Computed values

1. MoCu (P4/mmm, No. 123), (110) face, film thickness 7.2 Å: r2SCAN+rVV10 work function Φ 4.34 eV
2. RuRh4Pt4, (100) film, about 8 Å thick (on the ordered crystal's own axes), with Co for the outermost Pt: GGA-PBEsol work function Φ 4.54 eV
3. PaO$_{2}$ (Fm-3m, No. 225), (111) face, film thickness 12.5 Å: GGA-PBEsol work function Φ 2.63 eV
4. CeRuAsO (P4/nmm, No. 129), (101) face, film thickness 10.8 Å: GGA-PBEsol work function Φ 2.92 eV
5. HfTiSi, slab model of the (101) surface, ~10 Å thick, indexed on the ordered crystal's axes, outermost Ti replaced by Ta: HSE work function Φ 3.40 eV
6. FeRhNi$_{2}$ (I4/mmm, No. 139), (100) face, film thickness 8.9 Å: r²SCAN work function Φ 4.61 eV
7. Ti$_{3}$VAl$_{2}$N$_{2}$ (P3m1, No. 156), (11-20) face, film thickness 5.9 Å: r²SCAN work function Φ 3.40 eV
8. BaSbAs (P3m1, No. 156), (11-20) face, film thickness 9.6 Å: rev-vdW-DF2 work function Φ 3.52 eV